Calculated properties

compound; space group; case; method; remark; bulk modulus [GPa]
AuCuIn4; P4/mmm; -; HSEsol; -; 75
AgNi2Ta; I4/mmm; -; GGA-PBEsol; -; 213
ordered NbSe1.5Te0.5; P-6m2; -; rVV10; -; 41
HgS2TeZn2; P3m1; -; GGA-PBEsol; -; 60
BaNiBr6; R-3m; -; HSE06 hybrid DFT; -; 10
HgMg2Se4Zn; P-4m2; -; PET-MAD-S 1.6 (machine-learned potential); -; 50
CdHgTe3Zn; Imm2; -; GGA-PBEsol; -; 44
ordered AlSb0.5As0.5; P-4m2; 1 + 1 superlattice; PET-OMat-S (machine-learned potential); -; 57
HfS6TiZr; P3m1; -; r2SCAN+D3(BJ); -; 39
Y2NiGa; P4/mmm; -; MACE-MPA-0 (machine-learned potential); -; 69
HfS3Ti2; P-62c; -; HSE06 hybrid DFT; -; 157
CoNiAg; I4mm; -; GGA-PBEsol; -; 173
Ta4Ti3; P6/mmm; -; SevenNet-l3i5 (machine-learned potential); -; 170
Ba2Br2CaClSb; P4/mmm; -; rev-vdW-DF2; -; 26
HfLaNaO6Sn; R3; -; SevenNet-l3i5 (machine-learned potential); -; 136
Nb2Mo2SSe7; P3m1; -; rVV10; -; 49
BaCuGaSi2; I-4m2; -; PET-OMat-S (machine-learned potential); -; 68
CdHgSe2Te2Zn2; Cm; -; PET-OMat-S (machine-learned potential); -; 42
Ru2Sb2Y; I4/mmm; -; HSE06 hybrid DFT; -; 136
AuYZr2; P4mm; -; GGA-PBEsol; -; 87
Cu3InO6Sc2; C2/m; -; GGA-PBEsol; doubtful: it relaxed to a cell whose proportions differ from the given one's by over 8%; 142
Ga2AlAs3; Cmc21; -; GGA-PBEsol; -; 70
IrV5; Cmmm; -; GGA-PBEsol; -; 238
CsNa2O8P2Sc; P-3m1; -; SevenNet-l3i5 (machine-learned potential); -; 66